Simulation summary

Q: What does DD-r2SCANH with spin-orbit coupling give for HgIn2GaSnP5 (space group C2221)?
A: The calculated band gap is 1.2 eV.

Q: What does DFT-HSE06 give for AuTaO₄ (space group Cmmm, orthorhombic)?
A: The calculated band gap is 2.6 eV.

Q: What does r2SCANh give for Cu₁₆Sb₂Si₇Se₂₃ (space group P1, triclinic)?
A: The calculated band gap is 1.1 eV.

Task: estimate the DFT-HSE06 result for Tm₃Bi₁₃O₂₄ (space group P1, triclinic) (remark: 4f levels left out).
Answer: calculated band gap 3.5 eV